Calculated properties

DFT (PBEsol) gives PbPtS2 in P4bm an atomic volume of 21 Å³ per atom.